Simulation summary

When cubic BaNiZn3 in Pm-3m is calculated with r²SCAN, the unscreened plasma energy of free electrons is 2.85 eV, the lowest plasmon is 10.74 eV, the sunlight absorbed by an opaque piece is 51 %, the daylight through a 10 nm film is 17 % and the mean interband ε2 from 800 to 2500 nm is 14.
We ran r²SCAN on tetragonal La2Rh3PdGa4 in P-4m2 and found that its unscreened plasma energy of free electrons is 3.96 eV, its least unscreened plasma energy over polarisations is 2.88 eV, its lowest plasmon is 13.08 eV, its sunlight absorbed by an opaque piece is 38 %, its daylight through a 10 nm film is 25 % and its width of hyperbolic range is 0.00 eV.
When Mg2Ir12P7 in P-6 is calculated with r²SCAN, the unscreened plasma energy of free electrons is 1.99 eV, the least unscreened plasma energy over polarisations is 1.55 eV, the sunlight absorbed by an opaque piece is 50 %, the daylight through a 10 nm film is 24 %, the width of hyperbolic range is 0.00 eV and the mean interband ε2 from 800 to 2500 nm is 27.
When tetragonal Hf2Ru5B2As in P4/mbm is calculated with r²SCAN, the unscreened plasma energy of free electrons is 2.92 eV, the least unscreened plasma energy over polarisations is 1.70 eV, the lowest plasmon is 23.57 eV, the sunlight absorbed by an opaque piece is 51 %, the daylight through a 10 nm film is 19 % and the width of hyperbolic range is 0.00 eV.
We ran r²SCAN on Rh6PdPt in C2/m and found that its unscreened plasma energy of free electrons is 6.73 eV, its least unscreened plasma energy over polarisations is 6.41 eV, its lowest plasmon is 8.65 eV, its plasmonic quality −ε1/ε2 at 633 nm is 1.2, its sunlight absorbed by an opaque piece is 16 % and its daylight through a 10 nm film is 11 %.
When cubic ZrPdCu4 in F-43m is calculated with r²SCAN, the unscreened plasma energy of free electrons is 2.98 eV, the lowest plasmon is 9.53 eV, the plasmonic quality −ε1/ε2 at 633 nm is 0.00, the sunlight absorbed by an opaque piece is 41 %, the daylight through a 10 nm film is 20 % and the mean interband ε2 from 800 to 2500 nm is 42.
When hexagonal Ta2Cr3Ge in P63/mmc is calculated with r²SCAN, the unscreened plasma energy of free electrons is 2.76 eV, the least unscreened plasma energy over polarisations is 2.70 eV, the lowest plasmon is 21.47 eV, the sunlight absorbed by an opaque piece is 39 %, the daylight through a 10 nm film is 15 % and the width of hyperbolic range is 0.00 eV.
We ran r²SCAN on tetragonal YbFe4Al8 in I4/mmm and found that its unscreened plasma energy of free electrons is 3.69 eV, its least unscreened plasma energy over polarisations is 2.96 eV, its lowest plasmon is 17.40 eV, its sunlight absorbed by an opaque piece is 43 %, its daylight through a 10 nm film is 29 % and its width of hyperbolic range is 0.00 eV.
When cubic LiY2Ir in Fm-3m is calculated with r²SCAN, the unscreened plasma energy of free electrons is 4.37 eV, the lowest plasmon is 11.27 eV, the sunlight absorbed by an opaque piece is 51 %, the daylight through a 10 nm film is 45 % and the mean interband ε2 from 800 to 2500 nm is 19.
When rhombohedral Hf2Ir3In2 in R-3m is calculated with r²SCAN, the unscreened plasma energy of free electrons is 3.73 eV, the least unscreened plasma energy over polarisations is 3.58 eV, the lowest plasmon is 13.15 eV, the sunlight absorbed by an opaque piece is 51 %, the daylight through a 10 nm film is 28 % and the width of hyperbolic range is 0.00 eV.
We ran r²SCAN on TiCuZn6 in P4/mmm and found that its unscreened plasma energy of free electrons is 5.21 eV, its least unscreened plasma energy over polarisations is 3.96 eV, its lowest plasmon is 13.94 eV, its plasmonic quality −ε1/ε2 at 633 nm is 0.11, its sunlight absorbed by an opaque piece is 38 % and its daylight through a 10 nm film is 16 %.
We ran r²SCAN on trigonal La2Pd6Ga in P-3m1 and found that its unscreened plasma energy of free electrons is 3.84 eV, its least unscreened plasma energy over polarisations is 3.30 eV, its lowest plasmon is 9.61 eV, its sunlight absorbed by an opaque piece is 47 %, its daylight through a 10 nm film is 22 % and its width of hyperbolic range is 0.00 eV.